DFT (r2SCAN) predicts that zinc(II) oxide (P6<sub>3</sub>mc) (wurtzite structure, under a constant hydrostatic pressure of 4 GPa, in shear on (0001) along [1-100], other stresses relaxed, stress and strain counted from the hydrostatic state) has a distance between the Zn-O neighbours that the load stretches most (at 0% shear strain) of 1.965 Å, a distance between the Zn-O neighbours that the load stretches most (at 1.4% shear strain) of 1.965 Å, a distance between the Zn-O neighbours that the load stretches most (at 3.5% shear strain) of 1.965 Å, a distance between the Zn-O neighbours that the load stretches most (at 7% shear strain) of 1.965 Å, a distance between the Zn-O neighbours that the load stretches most (at 10.5% shear strain) of 1.967 Å and a distance between the Zn-O neighbours that the load stretches most (at 14% shear strain) of 1.969 Å.